Q: What does r2SCAN+rVV10 give for the etch step (*Ge)(*GeH)2GeH + HF(g) + HF(g) → (*Ge)(*GeH)2GeF + HF(g) + H2(g) (HF replacing H, with a second HF as the proton's relay) on Ge(110), with one H on each top Ge atom (1.36 nm² cell)?
A: The Ge-F distance at the transition state (a bond that the reaction forms) is 2.19 Å, the F-H distance at the transition state (a bond that the reaction forms) is 1.12 Å, the H-H distance at the transition state (a bond that the reaction forms) is 0.87 Å, the F-H distance at the transition state (a bond that the reaction breaks, shorter of two) is 1.16 Å, the F-H distance at the transition state (a bond that the reaction breaks, longer of two) is 1.36 Å and the Ge-H distance at the transition state (a bond that the reaction breaks) is 1.86 Å.